r2SCAN meta-GGA gives the (021) surface plane of monoclinic Co$_3$Ge$_5$Si [C2/m] a surface energy γ of 1.10 J m-2.